First-principles data

1. Sc2ZrPb3B4 (#187): r2SCAN formation energy from the elements -0.6 eV/atom
2. KLuO2 (#194): HSE06 calculated energy gap 5.5 eV
3. MoPd (#164): r2SCAN formation energy from the elements 0.1 eV/atom
4. Pd6HgAl (1 1 1) (#225): r2SCAN (remark: on the Pd3Al side of (111), nearest to Al and Pd) r2SCAN activation energy for H2O dissociation from the gas phase 0.12 eV, energy barrier for H2O dissociation from the molecularly adsorbed state (r²SCAN) 0.49 eV, TS energy for H2O bond scission calculated with the r2SCAN meta-GGA 0.12 eV, r2SCAN final-state (FS) energy of H2O split into neighbouring adsorbates -0.88 eV
5. Mn2Co3IrSi2 (Pn-3m): r2SCAN average volume per atom 12 Å³/atom
6. Sr7CuBi2 (#36): r2SCAN+rVV10 incompressibility 22 GPa
7. YSiTe3 (#162): HSE06+D3 calculated min. direct gap 1.57 eV, calculated Eg (with SOC) 0.87 eV, crystallographic density Dx 5.40 g/cm³, E_compound − E_competing phases 14 meV atom⁻¹
8. KAgTeS3 (#14): r2SCAN+rVV10 calculated energy gap 2.0 eV [expt.: KAgTeS3 (β): band gap = 2.4 eV]